DFT results

[r2SCAN meta-GGA] H2ZnO2, 2D slab, biaxially strained in plane by +1%: strain-induced change in total energy = 1.069 meV atom⁻¹, mean normal membrane stress (tension positive) = 0.963 N/m
[rigid-ion Morse (force field)] tetragonal Ba3ZrSn2O9 (P4/mmm), uniaxial [001] strain of +1%, laterally clamped: strain-induced change in total energy = 1.267 meV atom⁻¹, applied uniaxial stress (σ > 0 for tension) = 2.801 GPa
[DFT (PBEsol)] orthorhombic In5P2As3 (Imm2), (010) plane strained biaxially by -0.75%: strain-induced change in total energy = 1.337 meV atom⁻¹, average in-plane stress (tensile positive) = -0.882 GPa
[MACE-MPA-0 (machine-learned potential)] trigonal MgCdZn2S4 (P3m1), (0001) in-plane biaxial strain of +1%, no out-of-plane cell relaxation: strain-induced change in total energy = 1.854 meV atom⁻¹, average in-plane stress (tensile positive) = 1.296 GPa
[PET-OMat-S (machine-learned potential)] monoclinic Hg4Zn2Se3Te3 (Pm), (100) plane strained biaxially by +1%: strain-induced change in total energy = 1.255 meV atom⁻¹, average in-plane stress (tensile positive) = 0.639 GPa
[DFT (PBEsol)] rhombohedral In3Ga2Al2As7 (R3m), (0001) plane strained biaxially by -1%: strain-induced change in total energy = 2.206 meV atom⁻¹, average in-plane stress (tensile positive) = -1.384 GPa
[optB88-vdW] tetragonal SnO, (001) in-plane biaxial strain of +2.4%, no out-of-plane cell relaxation: strain-induced change in total energy = 10.41 meV atom⁻¹, average in-plane stress (tensile positive) = 3.406 GPa
[PET-OMat-S (machine-learned potential)] monoclinic WO3 (P2_1/c), (001) plane strained biaxially by +1% (remark: doubtful): strain-induced change in total energy = 3.779 meV atom⁻¹, average in-plane stress (tensile positive) = 3.937 GPa